GGA-PBEsol gives GaIn3O16Ta4 (space group C2) (constrained to the In3GaV4O16 lattice) a harmonic mean of the directional hole effective masses of 2.461 m₀.
Measurements on BeO (P63mc) find a band gap of 10.6 eV. GW (G0W0@PBE) gives rocksalt beryllium oxide a calculated lowest direct bandgap of 11.20 eV.
r2SCAN meta-GGA predicts that AlGa4NP4 (space group P1) (remark: doubtful) has an effective mass of electrons of 0.35 m₀.
SevenNet-l3i5 (machine-learned potential) predicts that La3Mg4Lu (space group P4/mmm) has a VRH shear modulus G of 10.34 GPa, a Hill Young's modulus E_H of 28.41 GPa, a C11 of 40.86 GPa, a C12 of 36.19 GPa, a C13 of 35.11 GPa and a C33 of 44.15 GPa.
MACE-MPA-0 (machine-learned potential) gives PdPtSi2 (space group P4mm) a lowest optical phonon frequency at Γ (imaginary shown as negative) of 102.9 cm⁻¹.
rigid-ion Morse (force field) predicts that Mg6O8Ti (space group Fm-3m) has a lowest optical phonon frequency at Γ (imaginary shown as negative) of 156.1 cm⁻¹.
rev-vdW-DF2 gives Mn2CoS2O4 (space group Cm) (+0.8% uniaxial strain along [010]) a magnetization M of 0.57 μB per atom.
BLYP predicts that CdCo (space group P6/mmm) (magnetic moments in a 120° arrangement) has a N(E) within ~0.2 eV of E_F of 1.393 states/eV per atom, a max. atomic spin moment m_s of 1.006 Bohr magnetons and an energy relative to the state initialized with parallel spins of 180.7 meV per Co atom.
r2SCAN meta-GGA gives BePb4S5 (space group R-3m) a N(E) within ~0.2 eV of E_F of 0.015 states/eV per atom.
r2SCAN+D3(BJ) predicts that Pt3S4Se6V2 (space group P3m1) has an E_form of -0.62 eV/atom.
HSE06+BSE gives Cs2LiAlH6 (space group Fm-3m) (on the lattice of Rb2LiAlH6) an E_B of the lowest-lying direct exciton of 0.512 eV, a power reflection coefficient at 589 nm of 14.02 % and a refractive index at 589 nm of 2.197.
r2SCAN meta-GGA gives OSc2Ti (space group P6_3/mmc) (ε_biax = +2% in the (0001) plane) a lattice strain Δd/d_0 of the (0001) planes of -0.777 %.
r2SCAN+D3(BJ) predicts that C4MnNSe5 (space group C2/c) has an average volume per atom of 24.8 Å³/atom.
r2SCAN meta-GGA predicts that Cu4PbS4Se2Si (space group Cm) (ε_biax = -1.2% in the (001) plane) has an average volume per atom of 20.0 Å³/atom.
vdW-DF-cx gives AsSbSeTe2 (space group R3m) (remark: doubtful: it includes the strain energy of another functional's geometry) an E_form of -0.10 eV/atom.
GGA-PBEsol predicts that Pb2Mg3S4Se (space group R3m) has a harmonic mean of the directional hole effective masses of 1.950 m₀.
DFT-LDA predicts that oxygen (O) (space group I4/mmm) (P = 6 GPa) has a N(E) within ~0.2 eV of E_F of 0.320 states/eV per atom and a mean magnitude of the group velocity on the Fermi surface of 6.539 10⁵ m/s.
v2-sregTM gives WAlO4 (space group C2/m) (+2.4% biaxial strain in the (001) plane, other dimensions held) a calculated lowest direct bandgap of 1.268 eV.
r2SCAN50 gives F6GeK2Mn (space group R-3) (magnetic configuration: parallel) a magnetization M of 0.50 μB per atom.
r2SCAN+rVV10 gives HfO4Pt (space group I4_1md) a calculated lowest direct bandgap of 1.515 eV.
MACE-MPA-0 (machine-learned potential) gives AlLu3Te6 (space group R-3) (remark: without LO-TO splitting) a highest optical phonon frequency at Γ of 181 cm⁻¹.
PBEsol+DMFT gives AlMnPd2 (space group I4/mmm) (constrained to the MnPd2Ga lattice) a largest long-lived d-shell local moment in the paramagnetic state of 3.769 Bohr magnetons and a maximum instantaneous local moment of a d shell of 3.876 Bohr magnetons.
HISS gives C2FeSc (space group Amm2) (ε_biax = +0.8% in the (001) plane) a N(E) within ~0.2 eV of E_F of 0.241 states/eV per atom, a spin polarization P close to the Fermi level of -43.14 % and a max. atomic spin moment m_s of 2.087 Bohr magnetons.
r2SCAN+D3(BJ) predicts that S6TiW2 (space group P-6m2) has an average volume per atom of 18.8 Å³/atom.